Q: What does DFT (PBEsol) give for cubic Ni3Al (Pm-3m) (L12 structure, in tension along [111], other stresses relaxed) (remark: past the first instability in PBEsol)?
A: The interatomic distance for the most elongated Ni–Ni neighbor pair under 12.5% tensile strain is 2.688 angstrom, the interatomic distance for the most elongated Ni–Ni neighbor pair under 15% tensile strain is 2.730 angstrom, the interatomic distance for the most elongated Ni–Ni neighbor pair under 17.5% tensile strain is 2.772 angstrom, the interatomic distance for the most elongated Ni–Ni neighbor pair under 20% tensile strain is 2.814 angstrom, the interatomic distance for the most elongated Ni–Ni neighbor pair under 22.5% tensile strain is 2.857 angstrom and the interatomic distance for the most elongated Ni–Ni neighbor pair under 25% tensile strain is 2.901 angstrom.